Relaxed structures from a DFT study of CuI adsorbed on Al-terminated θ-CuAl2(001) precovered with 15.7 Al per nm²

They can include metastable forms and reference structures, such as a clean host or a free molecule. Learned potentials proposed many of the starting structures, and made any amorphous part.

A slab (Al87Cu25I), relaxed in rev-vdW-DF2 with the first 48 atoms held:
113
Lattice="12.0884 0 0 0 12.0884 0 0 0 27.5" pbc="T T F"
Al 3.979 0.957 6
Al 10.023 0.957 6
Al 0.957 2.065 6
Al 7.001 2.065 6
Al 5.088 3.979 6
Al 11.132 3.979 6
Al 2.065 5.088 6
Al 8.11 5.088 6
Al 3.979 7.001 6
Al 10.023 7.001 6
Al 0.957 8.11 6
Al 7.001 8.11 6
Al 5.088 10.023 6
Al 11.132 10.023 6
Al 2.065 11.132 6
Al 8.11 11.132 6
Cu 0 0 7.218
Cu 6.044 0 7.218
Cu 3.022 3.022 7.218
Cu 9.066 3.022 7.218
Cu 0 6.044 7.218
Cu 6.044 6.044 7.218
Cu 3.022 9.066 7.218
Cu 9.066 9.066 7.218
Al 2.065 0.957 8.435
Al 8.11 0.957 8.435
Al 5.088 2.065 8.435
Al 11.132 2.065 8.435
Al 0.957 3.979 8.435
Al 7.001 3.979 8.435
Al 3.979 5.088 8.435
Al 10.023 5.088 8.435
Al 2.065 7.001 8.435
Al 8.11 7.001 8.435
Al 5.088 8.11 8.435
Al 11.132 8.11 8.435
Al 0.957 10.023 8.435
Al 7.001 10.023 8.435
Al 3.979 11.132 8.435
Al 10.023 11.132 8.435
Cu 0 0 9.653
Cu 6.044 0 9.653
Cu 3.022 3.022 9.653
Cu 9.066 3.022 9.653
Cu 0 6.044 9.653
Cu 6.044 6.044 9.653
Cu 3.022 9.066 9.653
Cu 9.066 9.066 9.653
Al 3.97 0.919 10.748
Al 9.987 0.923 10.793
Al 0.937 2.096 10.799
Al 6.981 2.086 10.785
Al 5.037 4.037 10.839
Al 11.133 3.988 10.797
Al 2.079 5.108 10.848
Al 8.1 5.12 10.775
Al 10.007 6.995 10.781
Al 1.01 8.07 10.847
Al 6.985 8.14 10.83
Al 5.102 10.003 10.842
Al 11.163 10.022 10.805
Al 2.059 11.082 10.825
Al 3.974 7.019 10.903
Al 8.093 11.109 10.876
Cu 0.035 0.026 12.13
Cu 2.991 3.043 12.116
Cu 9.032 3.05 12.094
Cu 0 5.999 12.125
Cu 6.018 6.088 12.142
Cu 9.068 9.11 12.121
Cu 6.111 0.007 12.156
Cu 3.009 9.035 12.182
Al 11.244 8.167 12.93
Al 2.265 0.831 12.951
Al 5.104 2.127 12.959
Al 11.12 2.161 13
Al 6.961 3.97 13.009
Al 9.922 5.152 13.043
Al 8.135 1.037 13.248
Al 8.057 7.111 13.176
Al 4.13 11.003 13.176
Al 10.043 11.225 13.181
Al 1.014 3.988 13.307
Al 3.947 5.081 13.325
Al 2.057 6.945 13.275
Al 0.944 10.112 13.281
Al 5.133 8.13 13.375
Al 7.089 10.077 13.433
Al 9.373 8.979 14.738
Al 5.931 0.301 14.809
Al 0.266 0.428 14.755
Al 3.105 2.712 14.772
Al 6.227 5.881 14.784
Al 11.873 5.969 14.778
Al 2.924 9.079 14.868
Al 8.811 3.351 14.975
Al 3.157 0.012 15.448
Al 9.761 0.839 15.376
Al 5.932 3.1 15.353
Al 12.054 8.556 15.409
Al 11.499 3.027 15.461
Al 9.137 6.087 15.506
Al 5.334 9.964 15.691
Cu 1.244 10.6 15.904
Al 1.497 4.303 16.234
Al 4.13 4.818 16.226
Al 1.974 6.893 16.162
Al 7.334 8.011 16.212
Al 7.91 10.806 16.172
Al 4.632 7.46 16.277
Al 10.772 10.72 16.331
Al 7.54 1.443 16.672
I 0.236 10.981 18.499

A slab (Al87Cu25I), relaxed in rev-vdW-DF2 with the first 48 atoms held:
113
Lattice="12.0884 0 0 0 12.0884 0 0 0 27.5" pbc="T T F"
Al 3.979 0.957 6
Al 10.023 0.957 6
Al 0.957 2.065 6
Al 7.001 2.065 6
Al 5.088 3.979 6
Al 11.132 3.979 6
Al 2.065 5.088 6
Al 8.11 5.088 6
Al 3.979 7.001 6
Al 10.023 7.001 6
Al 0.957 8.11 6
Al 7.001 8.11 6
Al 5.088 10.023 6
Al 11.132 10.023 6
Al 2.065 11.132 6
Al 8.11 11.132 6
Cu 0 0 7.218
Cu 6.044 0 7.218
Cu 3.022 3.022 7.218
Cu 9.066 3.022 7.218
Cu 0 6.044 7.218
Cu 6.044 6.044 7.218
Cu 3.022 9.066 7.218
Cu 9.066 9.066 7.218
Al 2.065 0.957 8.435
Al 8.11 0.957 8.435
Al 5.088 2.065 8.435
Al 11.132 2.065 8.435
Al 0.957 3.979 8.435
Al 7.001 3.979 8.435
Al 3.979 5.088 8.435
Al 10.023 5.088 8.435
Al 2.065 7.001 8.435
Al 8.11 7.001 8.435
Al 5.088 8.11 8.435
Al 11.132 8.11 8.435
Al 0.957 10.023 8.435
Al 7.001 10.023 8.435
Al 3.979 11.132 8.435
Al 10.023 11.132 8.435
Cu 0 0 9.653
Cu 6.044 0 9.653
Cu 3.022 3.022 9.653
Cu 9.066 3.022 9.653
Cu 0 6.044 9.653
Cu 6.044 6.044 9.653
Cu 3.022 9.066 9.653
Cu 9.066 9.066 9.653
Al 3.956 0.942 10.772
Al 9.976 0.919 10.787
Al 0.951 2.056 10.831
Al 6.999 2.058 10.805
Al 5.042 4.018 10.844
Al 11.14 3.954 10.816
Al 2.089 5.124 10.825
Al 8.107 5.114 10.781
Al 10.018 7.005 10.783
Al 1.001 8.071 10.837
Al 6.99 8.135 10.837
Al 5.111 10.002 10.842
Al 11.145 10.019 10.826
Al 2.076 11.129 10.795
Al 3.996 7.026 10.883
Al 8.089 11.114 10.866
Cu 2.978 3.038 12.131
Cu 9.036 3.038 12.1
Cu 12.081 6.011 12.095
Cu 6.016 6.068 12.128
Cu 3.058 9.041 12.149
Cu 9.1 9.124 12.137
Cu 0.013 12.069 12.132
Cu 6.083 12.066 12.15
Al 5.094 2.089 12.988
Al 6.947 3.936 12.994
Al 11.217 8.083 13.018
Al 11.05 1.997 13.079
Al 0.874 3.933 13.128
Al 9.943 5.138 13.074
Al 8.066 7.092 13.13
Al 0.949 9.983 13.055
Al 3.922 11.184 13.067
Al 2.015 0.986 13.238
Al 9.982 11.25 13.227
Al 8.097 1.056 13.327
Al 3.913 5.188 13.253
Al 1.997 6.988 13.307
Al 5.116 8.125 13.363
Al 7.042 10.03 13.389
Al 3.196 2.973 14.699
Al 9.398 8.997 14.739
Al 5.886 0.147 14.752
Al 6.213 5.842 14.765
Al 11.903 5.97 14.827
Al 2.909 9.23 14.807
Al 0.185 11.842 14.916
Al 8.818 3.39 14.981
Al 11.566 3.181 15.342
Al 9.886 0.89 15.431
Al 5.906 3.103 15.374
Al 0.128 8.912 15.437
Al 9.103 6.167 15.499
Al 3.204 11.933 15.56
Al 7.06 8.207 15.675
Cu 1.514 1.621 15.849
Al 7.802 10.813 16.135
Al 4.133 4.939 16.234
Al 1.884 6.973 16.172
Al 4.516 7.56 16.161
Al 5.109 10.181 16.438
Al 7.554 1.419 16.514
Al 1.572 4.218 16.576
Al 10.497 10.628 16.603
I 1.721 2.295 18.505

A slab (Al87Cu25I), relaxed in rev-vdW-DF2 with the first 48 atoms held:
113
Lattice="12.0884 0 0 0 12.0884 0 0 0 27.5" pbc="T T F"
Al 3.979 0.957 6
Al 10.023 0.957 6
Al 0.957 2.065 6
Al 7.001 2.065 6
Al 5.088 3.979 6
Al 11.132 3.979 6
Al 2.065 5.088 6
Al 8.11 5.088 6
Al 3.979 7.001 6
Al 10.023 7.001 6
Al 0.957 8.11 6
Al 7.001 8.11 6
Al 5.088 10.023 6
Al 11.132 10.023 6
Al 2.065 11.132 6
Al 8.11 11.132 6
Cu 0 0 7.218
Cu 6.044 0 7.218
Cu 3.022 3.022 7.218
Cu 9.066 3.022 7.218
Cu 0 6.044 7.218
Cu 6.044 6.044 7.218
Cu 3.022 9.066 7.218
Cu 9.066 9.066 7.218
Al 2.065 0.957 8.435
Al 8.11 0.957 8.435
Al 5.088 2.065 8.435
Al 11.132 2.065 8.435
Al 0.957 3.979 8.435
Al 7.001 3.979 8.435
Al 3.979 5.088 8.435
Al 10.023 5.088 8.435
Al 2.065 7.001 8.435
Al 8.11 7.001 8.435
Al 5.088 8.11 8.435
Al 11.132 8.11 8.435
Al 0.957 10.023 8.435
Al 7.001 10.023 8.435
Al 3.979 11.132 8.435
Al 10.023 11.132 8.435
Cu 0 0 9.653
Cu 6.044 0 9.653
Cu 3.022 3.022 9.653
Cu 9.066 3.022 9.653
Cu 0 6.044 9.653
Cu 6.044 6.044 9.653
Cu 3.022 9.066 9.653
Cu 9.066 9.066 9.653
Al 3.967 0.917 10.74
Al 9.983 0.896 10.775
Al 0.919 2.118 10.78
Al 6.977 2.088 10.775
Al 5.061 4.038 10.842
Al 11.114 4.015 10.818
Al 8.107 5.094 10.806
Al 10.024 6.978 10.809
Al 1 8.075 10.842
Al 5.104 9.999 10.829
Al 11.159 10.027 10.827
Al 2.062 11.089 10.815
Al 2.082 5.116 10.851
Al 3.987 7.003 10.888
Al 6.996 8.133 10.867
Al 8.094 11.108 10.866
Cu 9.039 2.996 12.029
Cu 0.026 0.028 12.123
Cu 3.005 3.045 12.113
Cu 12.065 6.01 12.141
Cu 6.085 0.01 12.154
Cu 6.07 6.047 12.17
Cu 3.01 9.032 12.172
Cu 9.096 9.087 12.15
Al 2.23 0.849 12.911
Al 5.158 2.181 12.933
Al 11.113 2.141 12.972
Al 11.301 8.201 12.969
Al 8.189 0.975 13.142
Al 8.231 6.931 13.098
Al 7.123 3.955 13.168
Al 4.078 11.033 13.159
Al 1.003 4.002 13.284
Al 10.03 4.854 13.282
Al 3.992 5.091 13.309
Al 2.075 6.919 13.258
Al 5.163 8.133 13.293
Al 0.974 10.169 13.326
Al 10.116 11.176 13.303
Al 7.111 10.096 13.37
Al 3.098 2.766 14.719
Al 9.309 8.935 14.738
Al 5.966 0.307 14.777
Al 0.234 0.522 14.783
Al 6.257 5.961 14.806
Al 11.899 6.03 14.785
Al 2.917 9.038 14.819
Al 3.155 0.151 15.37
Al 9.671 0.984 15.36
Al 5.859 3.071 15.394
Al 11.339 3.206 15.398
Al 12.059 8.572 15.522
Al 5.387 9.891 15.507
Al 8.612 3.555 15.555
Al 9.124 6.226 15.595
Cu 1.211 10.641 15.872
Al 10.724 10.786 16.141
Al 1.46 4.289 16.188
Al 4.098 4.852 16.196
Al 1.989 6.883 16.174
Al 7.908 10.822 16.204
Al 4.631 7.48 16.336
Al 7.307 8.093 16.462
Al 7.436 1.387 16.788
I 2.74 11.429 17.95

A slab (Al87Cu25I), relaxed in rev-vdW-DF2 with the first 48 atoms held:
113
Lattice="12.0884 0 0 0 12.0884 0 0 0 27.5" pbc="T T F"
Al 3.979 0.957 6
Al 10.023 0.957 6
Al 0.957 2.065 6
Al 7.001 2.065 6
Al 5.088 3.979 6
Al 11.132 3.979 6
Al 2.065 5.088 6
Al 8.11 5.088 6
Al 3.979 7.001 6
Al 10.023 7.001 6
Al 0.957 8.11 6
Al 7.001 8.11 6
Al 5.088 10.023 6
Al 11.132 10.023 6
Al 2.065 11.132 6
Al 8.11 11.132 6
Cu 0 0 7.218
Cu 6.044 0 7.218
Cu 3.022 3.022 7.218
Cu 9.066 3.022 7.218
Cu 0 6.044 7.218
Cu 6.044 6.044 7.218
Cu 3.022 9.066 7.218
Cu 9.066 9.066 7.218
Al 2.065 0.957 8.435
Al 8.11 0.957 8.435
Al 5.088 2.065 8.435
Al 11.132 2.065 8.435
Al 0.957 3.979 8.435
Al 7.001 3.979 8.435
Al 3.979 5.088 8.435
Al 10.023 5.088 8.435
Al 2.065 7.001 8.435
Al 8.11 7.001 8.435
Al 5.088 8.11 8.435
Al 11.132 8.11 8.435
Al 0.957 10.023 8.435
Al 7.001 10.023 8.435
Al 3.979 11.132 8.435
Al 10.023 11.132 8.435
Cu 0 0 9.653
Cu 6.044 0 9.653
Cu 3.022 3.022 9.653
Cu 9.066 3.022 9.653
Cu 0 6.044 9.653
Cu 6.044 6.044 9.653
Cu 3.022 9.066 9.653
Cu 9.066 9.066 9.653
Al 9.994 0.919 10.794
Al 3.974 0.95 10.785
Al 0.934 2.082 10.818
Al 6.997 2.08 10.813
Al 5.039 4.023 10.842
Al 11.132 3.974 10.846
Al 8.111 5.101 10.783
Al 10.003 6.974 10.768
Al 1.018 8.062 10.838
Al 6.981 8.131 10.825
Al 5.113 10.016 10.841
Al 11.141 10.024 10.788
Al 2.095 11.132 10.773
Al 2.086 5.098 10.854
Al 3.994 6.994 10.872
Al 8.108 11.109 10.856
Cu 6.102 0.001 12.134
Cu 2.978 3.014 12.123
Cu 9.068 3.039 12.131
Cu 0.005 6.006 12.131
Cu 6.019 6.056 12.142
Cu 3.078 9.033 12.138
Cu 9.078 9.102 12.148
Cu 0.012 12.063 12.102
Al 11.218 8.167 12.926
Al 5.08 2.122 13.007
Al 6.971 3.945 13.032
Al 8.147 6.968 13.021
Al 0.974 10.007 13.012
Al 2.106 0.869 13.057
Al 11.12 2.022 13.08
Al 8.224 0.904 13.192
Al 4.074 11.08 13.174
Al 0.946 3.965 13.272
Al 3.963 5.038 13.304
Al 10.036 5.062 13.263
Al 2.162 6.93 13.28
Al 10.114 11.112 13.298
Al 5.138 8.112 13.36
Al 7.058 10.046 13.387
Al 5.976 0.255 14.728
Al 11.988 6.323 14.693
Al 3.004 2.799 14.823
Al 8.888 3.138 14.848
Al 6.189 5.854 14.803
Al 9.362 8.875 14.782
Al 2.879 9.209 14.766
Al 0.325 11.845 14.996
Al 9.891 0.731 15.406
Al 5.905 3.083 15.412
Al 0.12 8.995 15.364
Al 3.078 0.066 15.504
Al 0.066 2.428 15.451
Al 8.864 6.228 15.516
Al 6.918 8.314 15.642
Cu 10.758 4.516 15.78
Al 7.791 10.835 16.13
Al 1.346 4.59 16.159
Al 4.049 4.876 16.196
Al 4.463 7.545 16.195
Al 4.97 10.293 16.176
Al 1.839 7.214 16.368
Al 7.6 1.424 16.605
Al 10.485 10.556 16.604
I 9.616 5.579 18.037

A slab (Al87Cu25I), relaxed in rev-vdW-DF2 with the first 48 atoms held:
113
Lattice="12.0884 0 0 0 12.0884 0 0 0 27.5" pbc="T T F"
Al 3.979 0.957 6
Al 10.023 0.957 6
Al 0.957 2.065 6
Al 7.001 2.065 6
Al 5.088 3.979 6
Al 11.132 3.979 6
Al 2.065 5.088 6
Al 8.11 5.088 6
Al 3.979 7.001 6
Al 10.023 7.001 6
Al 0.957 8.11 6
Al 7.001 8.11 6
Al 5.088 10.023 6
Al 11.132 10.023 6
Al 2.065 11.132 6
Al 8.11 11.132 6
Cu 0 0 7.218
Cu 6.044 0 7.218
Cu 3.022 3.022 7.218
Cu 9.066 3.022 7.218
Cu 0 6.044 7.218
Cu 6.044 6.044 7.218
Cu 3.022 9.066 7.218
Cu 9.066 9.066 7.218
Al 2.065 0.957 8.435
Al 8.11 0.957 8.435
Al 5.088 2.065 8.435
Al 11.132 2.065 8.435
Al 0.957 3.979 8.435
Al 7.001 3.979 8.435
Al 3.979 5.088 8.435
Al 10.023 5.088 8.435
Al 2.065 7.001 8.435
Al 8.11 7.001 8.435
Al 5.088 8.11 8.435
Al 11.132 8.11 8.435
Al 0.957 10.023 8.435
Al 7.001 10.023 8.435
Al 3.979 11.132 8.435
Al 10.023 11.132 8.435
Cu 0 0 9.653
Cu 6.044 0 9.653
Cu 3.022 3.022 9.653
Cu 9.066 3.022 9.653
Cu 0 6.044 9.653
Cu 6.044 6.044 9.653
Cu 3.022 9.066 9.653
Cu 9.066 9.066 9.653
Al 3.99 0.938 10.778
Al 0.943 2.08 10.806
Al 5.095 3.964 10.798
Al 11.14 3.966 10.81
Al 2.1 5.12 10.803
Al 8.111 5.106 10.773
Al 10 7.015 10.777
Al 0.939 8.119 10.797
Al 6.977 8.128 10.83
Al 5.101 10.002 10.842
Al 11.08 10.071 10.841
Al 2.082 11.133 10.772
Al 10.012 0.948 10.864
Al 7.053 2.012 10.851
Al 4.005 7.026 10.88
Al 8.105 11.13 10.886
Cu 0 0.053 12.124
Cu 3.021 2.999 12.117
Cu 9.107 3.023 12.133
Cu 6.004 6.049 12.12
Cu 12.066 6.051 12.116
Cu 3.014 9.012 12.149
Cu 9.033 9.104 12.132
Cu 6.08 12.064 12.14
Al 2.188 0.829 13.004
Al 5.098 2.082 13.044
Al 6.979 3.926 12.987
Al 0.924 3.953 13.041
Al 9.905 5.205 13.017
Al 11.134 8.131 13.033
Al 0.884 10.012 12.975
Al 3.917 5.08 13.168
Al 2.005 6.971 13.238
Al 7.982 7.102 13.187
Al 4.086 10.999 13.205
Al 8.175 0.96 13.286
Al 11.117 2.055 13.331
Al 10.034 11.186 13.266
Al 5.065 8.083 13.433
Al 6.966 9.991 13.379
Al 6.127 5.799 14.739
Al 5.947 0.164 14.764
Al 3.047 2.747 14.84
Al 8.999 3.27 14.792
Al 9.216 8.966 14.76
Al 2.749 9.175 14.763
Al 0.247 12.032 14.787
Al 11.791 6.106 14.863
Al 2.251 5.292 15.326
Al 6.229 2.881 15.376
Al 11.932 9.263 15.36
Al 2.976 0 15.479
Al 0.305 3.363 15.503
Al 9.041 6.004 15.48
Al 4.444 7.47 16.134
Al 7.148 7.868 16.136
Al 4.835 10.192 16.142
Al 8.055 1.119 16.216
Al 10.669 1.611 16.211
Al 7.523 10.554 16.201
Al 10.167 11.092 16.174
Al 4.513 4.475 16.481
Al 1.424 7.581 16.567
Cu 3.006 6.114 17.529
I 3.91 4.318 19.155
